Calculated properties

1. TiN(111) with a complete NH monolayer at the would-be N positions, Al atom (bonded to 2 C and Cl, and to N of the surface) of intact adsorbed AlMe2Cl, surface coverage 1.08 nm⁻²: PBEsol ΔSCF on r2SCAN+rVV10 geometries (remark: its lab check passed, but had no case like this; an idealized termination; its calibration, in a metal, may not carry over; a bond of the surface opens) core-level Al 2p3/2 binding energy (from the Fermi level, calibrated to one measured line) 72.90 eV